Simulation summary

RPBE on rescaled r2SCAN geometries predicts that a freestanding 1.82-nm-thick (110)-oriented thin film of intermetallic NiAl [Pm-3m] (number of atomic layers N = 9) has a density of states at the Fermi level of 0.464 states/(eV atom).

r2SCAN gives an isolated [111] wire in vacuum, 0.92 nm in diameter, of Ir [Fm-3m] (31 atoms per unit cell) (remark: a lower magnetic state may have been missed; magnetic here, unlike the bulk, perhaps spuriously; functionals differ widely on its moments) a density of states at the Fermi level of 0.796 states/(eV atom).

PBEsol on rescaled r2SCAN geometries gives a free-standing 0.19 nm thick (0001) film of Pd2Si [P-62m] (1 atomic layer, both faces Pd/Si-terminated and cut 1.75 Å above the next Pd/Si layer) a density of states at the Fermi level of 0.589 states/(eV atom).

LDA on PBEsol geometries gives O atoms dispersed at random in the lattice interstices of Ru [P6₃/mmc] (12.0 defects per 100 lattice sites) a density of states at the Fermi level of 0.81 states/(eV atom).

r2SCAN gives a free-standing 1.38 nm thick (111) film of Al [Fm-3m] (6 atomic layers) a density of states at the Fermi level of 0.443 states/(eV atom).

LDA on PBEsol geometries predicts that N atoms dispersed at random in the lattice interstices of Co [P6₃/mmc] (c = 3.1/100 per lattice site, FM starting guess) has a density of states at the Fermi level of 0.89 states/(eV atom).

RPBE on rescaled r2SCAN geometries predicts that a freestanding 3.06-nm-thick (111)-oriented thin film of titanium nitride TiN [Fm-3m] (25 atomic planes thick, titanium outermost on each side) has a density of states at the Fermi level of 0.456 states/(eV atom).

PBEsol on rescaled r2SCAN geometries gives a free-standing 1.13 nm thick (110) film of MoSi2 [I4/mmm] (5 atomic layers, with 5.6 N atoms/nm² adsorbed in an ordered layer on the top face) a density of states at the Fermi level (per atom of the conductor) of 0.323 states/(eV atom).

r2SCAN on PBEsol geometries gives randomly placed C atoms on Si sites in TiSi2 [Fddd] (11.9 per 100 lattice sites, or 18% of the Si sites) (remark: the lattice partly rebuilt itself on relaxing) a density of states at the Fermi level of 0.39 states/(eV atom).

r2SCAN on PBEsol geometries gives N atoms dispersed at random in the lattice interstices of Mo [Im-3m] (6.0 defects per 100 lattice sites) a density of states at the Fermi level of 0.63 states/(eV atom).

r2SCAN on PBEsol geometries predicts that randomly placed Al atoms on Sc sites in Al3Sc [Pm-3m] (5.8 per 100 lattice sites, or 23% of the Sc sites) has a density of states at the Fermi level of 0.38 states/(eV atom).

RPBE on rescaled r2SCAN geometries predicts that a freestanding 1.18-nm-thick (001)-oriented thin film of niobium arsenide NbAs [I4₁md] (asymmetric slab of 8 atomic layers, ordered O adlayer (8.3 atoms/nm²) on the Nb-terminated top surface) has a density of states at the Fermi level (per atom of the conductor) of 0.314 states/(eV atom).